{"compound": "monoclinic zinc lead arsenide Zn2PbAs", "space_group": "Pm", "method": "DFT-PBE", "As-site bond length averaged over the 7 nearest neighbours [Å]": 2.774}